DFT results

r²SCAN+SOC gives Ge$_{2}$BiSbTe$_{5}$ in P1 (ordering with P1 symmetry, 67% of pairs unlike) (remark: doubtful: it includes the strain energy of another functional's geometry) an energy relative to the Cm order of -4.188 meV/atom.

DFT (r2SCAN) predicts that Mo$_{3}$W$_{5}$N$_{8}$ in C2/m (remark: doubtful: it includes the strain energy of another functional's geometry) has an energy relative to the Cm order of 16.05 meV/atom.